Calculated properties

Formula; Space group; Method; Result
RaMnS2; Cmcm; r2SCAN+rVV10; "hole mass (along c) 0.97 m_e; hole mass (along a) 16 m_e; hole mass (along b) 16 m_e"
LiAm2O3; Immm; r2SCAN meta-GGA; "absorption of a small sphere in water (400 to 700 nm) 14 μm²/μm³; absorption of a small sphere in water (700 to 1350 nm) 13 μm²/μm³"
Sr2Pt4InSn3; P-4m2; r2SCAN meta-GGA; "permittivity at 633 nm (ε1) -5.2; permittivity at 633 nm (ε2) 14"
La2Ni2Al; Immm; r2SCAN meta-GGA; "nearest neighbours (Ni–Al) 2.57 Å; nearest neighbours (La–Ni) 2.95 Å"